First-principles data

Crystal, Space group, experimental value, Theory, Calculated band gap [eV]
IrIn₂Ga, I4₁/amd, -, HSE06 hybrid DFT, 0.65
TiTeSe₄, C2/m, -, HSE06 hybrid DFT, 0.50
AuV₃O₉, C2/c, -, HSE06 hybrid DFT, 2.93
chalcopyrite CdSnAs₂, -, band gap = 0.26 eV (chalcopyrite), GW (G0W0@HSE06), 0.31
Ba₃Al₂N₄, C2/c, -, HSE06 hybrid DFT, 2.27
cubic double perovskite Sr₂ScTaO₆, -, -, HSE06 hybrid DFT, 4.78
BaVO3, Cm, -, HSE06 hybrid DFT, 1.05
CsTl₂AgI₄, Cmcm, -, r²SCAN+rVV10, 2.62
Ra2ZnPuO6, Fm-3m, -, HSE06 hybrid DFT, 2.68
Y₃RhTe, P2₁/m, -, r²SCAN+rVV10, 0.00
NiIrCuGa, F-43m, -, r2SCAN meta-GGA, 0.00
Ag₂InF₅, Pnma, -, HSE06 hybrid DFT, 2.80